Computed values

When BiAsSe in C2/m (at 1.5 GPa) is calculated with r²SCAN+D3(BJ), the lattice parameter a is 5.684 angstrom, the b-axis length is 5.628 angstrom, the c-axis length is 9.948 angstrom, the ρ is 7.574 g/cm³, the mean NN distance is 2.682 angstrom and the minimum first-shell coordination distance d$_{min}$ of As is 2.453 angstrom.

We ran PBEsol on triclinic ordered Ag$_{2}$GeSTe$_{1.5}$Se$_{0.5}$ in P1 (remark: without LO-TO splitting) and found that its highest-frequency Γ mode without LO–TO splitting is 310 cm^-1.

We ran r²SCAN+D3(BJ) on Mo2W2Se7S in Cm and found that its highest Gamma-point phonon wavenumber of the calculated cell is 412.8 cm^-1 and its mixing enthalpy with respect to P$\bar{6}$m2 MoWSe$_{4}$ and P$\bar{6}$m2 MoWS$_{4}$ is 6.101 meV atom⁻¹.

When triclinic TaV$_{3}$O$_{10}$ in P1 is calculated with HSE06, the calculated band-gap energy is 3.32 eV.

We ran PBEsol on YMoN3 in Ama2 and found that its calculated band-gap energy is 0.96 eV.

We ran LAK on HgGeSb2 in R-3m and found that its density of states N(E) averaged over approximately E$_{F}$ ± 0.2 eV is 0.585 states/eV per atom and its average Fermi velocity is 8.557 10⁵ m/s.

When rhombohedral W$_{4}$Ti$_{3}$ in R3m is calculated with PBEsol, the incompressibility is 218 GPa.

We ran r2SCAN on rhombohedral BaSrPdZn in R3m (in the unit cell of BaSrPdAl) and found that its ρλ figure of merit for c-axis transport is 31.21 10⁻¹⁶ Ω m².

We ran B3PW91 on hexagonal CaCdAsH in P6$_{3}$mc (in the unit cell of CaCdPH) and found that its calculated band-gap energy is 2.17 eV.

When BaIrRhO6 in P312 (+0.5% uniaxial strain along [0001]) is calculated with r2SCAN, the density of states N(E) averaged over approximately E$_{F}$ ± 0.2 eV is 0.466 states/eV per atom, the energy relative to the unstrained structure is 0.085 meV atom⁻¹ and the σ (uniaxial, tension positive) is 0.403 GPa.

When B2 CoGa in Pm-3m (+3% biaxial strain in the (111) plane, other dimensions held) is calculated with LDA, the density of states N(E) averaged over approximately E$_{F}$ ± 0.2 eV is 0.745 states/eV per atom, the average Fermi velocity is 2.631 10⁵ m/s, the energy relative to the unstrained structure is 29.39 meV atom⁻¹ and the average of the two in-plane principal stresses (tension taken as positive) is 13.26 GPa.

We ran DD-r²SCANH on Mg3Zn5S7Se in P3m1 and found that its calculated band-gap energy is 3.65 eV.